{"formula": "hydroxylated anatase TiO2(001), with 4.7 terminal OH per nm²", "case": "reaction OH* + EtSH → SEt* + H2O (surface group's replacement), 1.28 nm² cell", "xc": "HSE06-D3(BJ)//r²SCAN+rVV10", "remark": "not checked against measurements", "precursor-state adsorption energy before reaction (negative = bound) [eV]": -0.76, "overall reaction energy, from separated reactants to separated products [eV]": 0.18, "reaction energy excluding product desorption (separated reactants to adsorbed products) [eV]": -0.07, "energy required to desorb the gaseous product [eV]": 0.26}
{"formula": "gas-phase reaction SbBr3 + HF → SbFBr2 + HBr", "xc": "ωB97M(2)//PBE0-D3(BJ)", "remark": "not checked against measurements", "298 K reaction enthalpy [kJ mol⁻¹]": 25.3}
{"formula": "elementary step CH3CH2CH3* + * → CH3CHCH3* + H* on C54-TiSi2(111) with Si termination", "xc": "rev-vdW-DF2", "C-H separation at the saddle point for the dissociating bond [Å]": 1.84, "absolute value of the transition-state imaginary frequency, frozen slab [cm-1]": 250, "Bader charge on the adsorbate in the transition state (net) [e]": -0.58, "ZPE correction to Ea,fwd [eV]": -0.16}
{"formula": "Si(100)-(2×1) slab with one NH2 at the same end of every dimer in a row and one H at the opposite end", "case": "O atom (in C5H8O2; bonded to H and C; accepting an H bond from N, donating an H bond to O) of reacted acetylacetone (enol) (inserted into a surface Si-Si bond), coverage 0.85 per nm²", "xc": "r²SCAN on r²SCAN+rVV10 geometries", "remark": "other products may be lower", "ground-state q_Bader(O) [e]": -1.23, "Bader charge on core-ionised O, counting the hole's positive charge [e]": -0.73, "Bader electrons gained by the adsorbate upon core-hole creation (overestimates the charge transfer)": 0.19}
{"formula": "hydroxylated α-cristobalite SiO2(101) (single silanols, 4.9 OH/nm²)", "case": "reaction O-WF5* + H → O-WF4* + HF (ligand's removal by a hydrogen atom; following O-H* + WF6 → O-WF5* + HF; the grafted W is bonded to one O of the surface), 1.63 nm² cell", "xc": "transition-state theory on rev-vdW-DF2//r²SCAN+rVV10", "remark": "not checked against measurements", "log10 reaction rate (s⁻¹ per free site, from the gas, 1 Torr, 100 °C)": 2.4, "log10 reaction rate (s⁻¹ per free site, from the gas, 1 Torr, 200 °C)": 3.1, "log10 reaction rate (s⁻¹ per free site, from the gas, 1 Torr, 300 °C)": 3.5, "log10 reaction rate (s⁻¹ per free site, from the gas, 1 Torr, 400 °C)": 3.9}
{"formula": "the gas-phase silylation Ru(CH3)Cp(CO)2 + Si2H6 → Ru(SiH3)Cp(CO)2 + SiH3CH3", "xc": "PW6B95-D3(BJ)//ωB97X-D3(BJ)", "remark": "not checked against measurements; part of the path wasn't followed, so the barrier may be higher", "activation enthalpy at 298 K relative to the separated reactants on the singlet surface [kJ mol⁻¹]": 134.1}
{"formula": "Rh adatom on a free-standing 1T-TiS2 monolayer with a nearest-neighbour S divacancy across the layer, one vacancy in the top and one in the bottom face", "xc": "HSE06+rVV10 on r²SCAN+rVV10 geometries", "remark": "not checked against measurements; the empty opening is metastable; a trap on the path costs more to leave; assumes that the spin changes freely", "permeation barrier across the sheet, referenced to the landing site [eV]": 0.37}
{"formula": "two-atom system of uncharged Y and Ag in free space", "case": "lowest electronic state found, relative to the separate atoms", "xc": "scalar-relativistic LDA", "remark": "not checked against measurements", "V(r = 1.3 Å) [eV]": 50.86, "V(r = 1.4 Å) [eV]": 32.68, "V(r = 1.5 Å) [eV]": 20.78, "V(r = 1.6 Å) [eV]": 12.99, "V(r = 1.8 Å) [eV]": 4.451, "V(r = 2 Å) [eV]": 0.511}
{"formula": "amorphous In-Zn-O with In:Zn = 1:2", "case": "O atom (bonded to 2 In and 2 Zn at 1.92 to 2.41 Å), defect-free, quenched sample 2", "xc": "r²SCAN with semicore states", "remark": "such values missed their lab check; a learned potential made the glass", "¹⁷O quadrupole coupling C_Q (eQV_zz/h) [MHz]": 3.35}
{"formula": "wurtzite GaN", "sg": "P63mc", "case": "Zn on Ga's site, net spin 1 μB at charge 0 and 0 μB at charge -1", "xc": "DD-r²SCAN", "configuration-coordinate difference ΔQ between the q = 0 and q = -1 equilibrium geometries [amu^½ Å]": 1.76, "maximum atomic displacement between charge states 0 and -1 [Å]": 0.15}
{"formula": "diamond-cubic Ge", "sg": "Fd-3m", "case": "Be on Ge's site, charge -2", "xc": "PBEsol (partly with r²SCAN force constants) + T-matrix", "remark": "not checked against measurements; from a small supercell, whose images affect the defect strongly; the host's gap nearly or wholly closes in this functional", "phonon frequency at the scattering resonance [THz]": 3.3}
{"formula": "surface reaction CH2C(O)CHC_ads → CHC(O)CHC_ads + H_ads on single-crystal Mo(110)", "xc": "harmonic transition-state theory on r²SCAN+rVV10//rev-vdW-DF2", "remark": "the same calculation in rev-vdW-DF2 missed its lab check on barriers", "decadic logarithm of the forward rate coefficient in s⁻¹ at 200 °C": 5.2, "decadic logarithm of the forward rate coefficient in s⁻¹ at 300 °C": 6.6, "decadic logarithm of the forward rate coefficient in s⁻¹ at 400 °C": 7.5, "log10 of the backward rate constant in site⁻¹ s⁻¹ at 300 °C and unit coverages": 5.5}